Simulation summary

bare Pd(111) surface, etch step CCl4(g) → CCl3 (on 2 Pd) + Cl (on 3 Pd), where the CCl3 is held only through its Cl, with no bond from its C to the surface (CCl4 breaking its C-Cl bond), surface unit cell of 1.05 nm²
functional: RPBE//r2SCAN+rVV10
remark: not checked against measurements; a barrierless path may exist; a far lower form of the product probably exists; its electronic state is in doubt
activation energy of the reverse reaction: 0.11 eV

baddeleyite-type HfO2, selenium atom occupying an oxygen lattice site, O sublattice position coordinated by 3 Hf atoms, mean separation 2.08 Å, total spin magnetization 0 μB (charge state 0), 1 μB (charge state -1)
functional: r2SCAN
remark: one charge would lose its carrier to a band
ΔQ (0/-1): 1.99 amu^½ Å
maximum atomic displacement between charge states 0 and -1: 0.15 Å

reaction Mo((CH3)3CN)2Cl2* + Al* → Mo((CH3)3CN)2Cl* + AlCl* on Mo(110)
functional: optB88-vdW//rev-vdW-DF2
remark: the same calculation in rev-vdW-DF2 missed its lab check; the barrier may be far too high, as the path may not begin at the reactant's lowest pose; an earlier saddle may be higher
energy barrier measured from the isolated adsorbed reactants: 0.66 eV

hydroxylated wurtzite ZnO(0001), with 5.6 bridging OH per nm², O atom (in C2H5O3Zn; bonded to H and O; accepting an H bond from O, donating an H bond to O) of the adsorbed product of the step O-ZnEt* + O3 → O-Zn(CH2CH2-OOOH)* (earlier: ZnEt2 binds at O-H and loses Et as C2H6), coverage 0.92 per nm²
functional: r2SCAN+rVV10
remark: the slab has an unscreened polarization field; the product may have lower forms
d(O–H): 1.04 Å
O-O bond distance: 1.47 Å
d(H···A) of the H-bond accepted from O: 2.23 Å
hydrogen-bond distance from the donated H to the O acceptor: 1.51 Å
Δz above the uppermost heavy atom of the adsorbate-free surface: 1.8 Å

amorphous InGaZnO4, Ga atom (bonded to 4 O; 3.38 Å from the defect) at an O vacancy holding two H (charge +2; as one H on metal and a hydroxyl; the missing O was bonded to 2 In and 1 Zn; nearest metals In at 2.0 Å, In at 2.3 Å, Zn at 2.7 Å, Ga at 3.4 Å and Ga at 3.6 Å)
functional: LAK on r2SCAN geometries
remark: such values missed their lab check; a learned potential made the glass; the structure isn't a minimum in HSE06; the sign means little, as η is near 1
⁷¹Ga quadrupole coupling C_Q (eQV_zz/h): 13.5 MHz

the gas-phase reaction SiEt(OMe)3 → Si(OMe)3 + Et
functional: ωB97M(2)//PBE0-D3(BJ)
reaction enthalpy for bond cleavage at 298 K: 393.9 kJ mol⁻¹

amorphous Ga-Zn oxide (Ga:Zn = 2:1), Ga atom (with a share of the trapped electrons; neighbours O at 1.86, 1.86 and 2.10 Å; nearest metal Ga at 2.38 Å; 2.36 Å from the defect) at interstitial H (charge -1; as a hydroxyl; nearest metals Ga at 2.4 Å, Ga at 2.4 Å, Ga at 2.5 Å, Ga at 2.5 Å and Ga at 2.6 Å)
functional: r2SCAN
remark: such values missed their lab check; a learned potential made the glass; metals trap two of the electrons, and in HSE06 such forms are almost never as stable as charge +1
⁷¹Ga quadrupole coupling C_Q (eQV_zz/h): 34.1 MHz
asymmetry parameter η of the electric field gradient tensor: 0.20

gaseous AlF(OH)2, name: fluorodihydroxoaluminium
functional: B2GP-PLYP-D3(BJ)//ωB97X-D3(BJ)
remark: not checked against measurements
VIE: 12.29 eV
adiabatic ionization energy: 11.48 eV
AEA: 0.24 eV
anion VDE: 1.27 eV

dissociative ionization of gaseous HfF2Cl into HfF2 + Cl⁺ + 2 e⁻ by electron impact
functional: B2GP-PLYP-D3(BJ)//ωB97X-D3(BJ)
remark: not checked against measurements; the spin-orbit correction may lower a closed shell slightly too much
thermochemical threshold at 0 K: 17.98 eV

amorphous SiO2 with 4.1 OH per nm², etch step (*O)SiF3 + CF4(g) → *OCF3 + SiF4(g) (CF4 breaking the last Si-O back bond; once the site has reacted with 2 HF), at the Si that starts bonded to F at 1.56, F at 1.57, F at 1.57 and O at 1.60 Å, whose 1.60 Å bond breaks, 1.45 nm² cell
functional: RPBE//r2SCAN+rVV10
remark: not checked against measurements; a better way to the gas may need less; one patch of a glass that a learned potential made; one site of one small amorphous model; the surface is metastable, as it has a lower form
desorption energy E_des of the volatile product: -0.32 eV

TiO2:Al (rutile, 2 Al_Ti + 1 V_O in 8 f.u.), lowest-energy configuration found, (100) film coherently strained to RuO2, space group P1
functional: HSE06 on r2SCAN+rVV10 geometries
remark: not checked against measurements; functionals give different space groups
computed Eg: 3.81 eV

vapor-phase elimination of atomic F from TaHF4 to give TaHF3
functional: r2SCAN-D4//ωB97X-D3(BJ)
remark: not checked against measurements
ΔE_diss(0 K): 6.17 eV